Task: estimate the DFT (PBE) result for TiTaSi₄ (P2₁/m, monoclinic).
Answer: mean atomic volume 14.8 Å³/atom

Task: estimate the EAM (force field) result for TiTaCu₆ (Pmm2, orthorhombic) (+1.2% shear strain between [100] and [001]) (remark: doubtful: it relaxed to a cell whose proportions differ from the given one's by over 8%).
Answer: strain energy per atom 0.169 meV/atom and shearing stress 0.349 GPa